First-principles data

GGA-PBE predicts that YOH in P4/nmm has a density of 4.640 g/cm³, a mean distance to the nearest neighbour of 2.280 Å, a lattice constant a of 7.549 Å, a lattice constant c of 5.321 Å and a mean distance from Y to its 8 nearest neighbours of 2.316 Å.
RPBE predicts that the (11-20) face of InBP$_{2}$ in R3m (3.7 Å thick) has an ionization energy of 5.2 eV.
GGA-PBEsol gives a neutral vacant Ge site (Va$_{Ge}$) in GeSi$_{7}$ in R3 (supercell of 32 atoms, under silicon-rich conditions) a formation energy of 2.6 eV.
AM05 predicts that the (0 1 0) face of CoCuSi$_{2}$ in Pmc2$_{1}$ (11.3 Å thick) (remark: doubtful: it includes the strain energy of another functional's geometry) has a surface energy of 2.0 J/m².
Measurements on Co (Fm-3m) find a mean surface energy of 2.282 J/m² (high temperature, near melting point). GGA-PBEsol predicts that the (111) surface of Co in Fm-3m (10.0 Å film) has a surface energy of 2.5 J/m².
DFT-LDA gives the (0001) face of ScInO$_{3}$ in R-3 (4.7 Å thick) a calculated band gap of 2.2 eV.
PET-OMat-S (machine-learned potential) gives a neutral B vacancy (site 4 of 5) in AlB5As6 in Pm (24-atom cell, from the pure elements) a formation energy of 1.5 eV.
revPBE predicts that Ba$_{2}$TiSnO$_{6}$ in Fm-3m has a calculated band gap of 2.3 eV.
GGA-PBEsol gives the (1 1 0) face of SiTe$_{2}$ in I-42d (20.0 Å thick) a surface energy of 0.5 J/m².
As measured, Ag (Fm-3m) has a plasma energy of 9.12 eV (Drude model). GGA-PBE predicts that Ag in Fm-3m has a density of states within about 0.4 eV of the Fermi level of 0.311 states/eV per atom, a Drude plasma energy (mean over directions) of 8.987 eV and a resistivity times mean free path, ρλ (mean over directions) of 8.691 10⁻¹⁶ Ω m².
GGA-PBEsol predicts that the (0001) face of C40 TaSi$_{2}$ (11.0 Å thick) (remark: doubtful: it includes the strain energy of another functional's geometry) has a surface energy of 2.7 J/m².
PET-OMat-S (machine-learned potential) gives MgAl3Si8 in R-3m an elastic Debye temperature of 431.2 K.